triclinic Cd2AgLi3Ge2Se6Te2 (space group P1); HSE06; E_mix (ref. Li2CdGeSe3Te and Ag2CdGeSe3Te, both Cm) -0.215 meV per atom